Computed values

formula & space group & functional & result \\
\hline
IrRuCr$_{4}$ & F-43m & r²SCAN & ε$_{2}$^inter(3 eV) 22; ε$_{2}$^inter(5 eV) 13 \\
Ta$_{3}$HfCa$_{4}$N$_{8}$ & R-3m & r²SCAN & computed E$_{g}$ 0.0 eV \\
Ta$_{2}$O$_{9}$Se$_{2}$ & P2$_{1}$/c & r²SCAN & E_above_hull 0.0 meV/atom; cohesive energy E$_{c}$ 5.62 eV per atom; density 5.85 g/cc; E$_{form}$ (SOC) -2.031 eV per atom \\
C$_{32}$H$_{16}$CuF$_{12}$N$_{8}$Sb$_{2}$ & P-1 & r2SCAN+rVV10 & ⟨q$_{Bader}$⟩(Cu) 1.19 e; ⟨q$_{Bader}$⟩(Sb) 3.39 e; ⟨q$_{Bader}$⟩(C) 0.28 e; ⟨q$_{Bader}$⟩(N) -1.27 e; ⟨q$_{Bader}$⟩(H) 0.12 e; ⟨q$_{Bader}$⟩(F) -0.73 e \\